r²SCAN predicts that Al6 Ni4 Si1 Zn3 [#194] has an energy of formation of -0.4 eV per atom.
r²SCAN gives N1 V4 [#152] an energy of formation of -0.6 eV per atom.
r²SCAN gives Al3 Ir2 Ni1 Y3 [#189] an energy of formation of -0.8 eV per atom.
r²SCAN predicts that Au1 In1 Nb8 [#99] has an energy of formation of -0.1 eV per atom.
r2SCAN+rVV10 gives Ta6CN2 [P-31c] an energy of formation of -1.0 eV per atom.
r²SCAN gives B1 Ni1 Ta1 [#189] an energy of formation of -0.6 eV per atom.
r²SCAN predicts that N1 Nb1 [#187] has an energy of formation of -1.3 eV per atom. As measured, N1 Nb1 (phase not stated) has a formation enthalpy of -59 kcal/mol, or -1.28 eV/atom (298 K).
r²SCAN gives Mg1 Ni2 Rh3 Y3 [#107] an energy of formation of -0.5 eV per atom.
r²SCAN gives O7 Pb1 Ti3 [#11] an energy of formation of -3.0 eV per atom.
r2SCAN+rVV10 predicts that Bi4 Ni3 Sc6 [#115] has an energy of formation of -0.6 eV per atom.
r2SCAN+rVV10 gives N2 Nb3 [#60] an energy of formation of -1.0 eV per atom.
r²SCAN gives Al1 Os1 Re1 Ta1 [#216] an energy of formation of -0.4 eV per atom.
r²SCAN predicts that O12 Pd1 Sn5 [#10] has an energy of formation of -1.6 eV per atom.
r²SCAN gives Ta6C5 [C2/m] an energy of formation of -0.7 eV per atom.
r2SCAN+rVV10 predicts that Ba4 Br1 N2 Pd1 [#166] has an energy of formation of -0.9 eV per atom.
r²SCAN predicts that Al1 Ir4 Li2 Ta1 [#123] has an energy of formation of -0.7 eV per atom.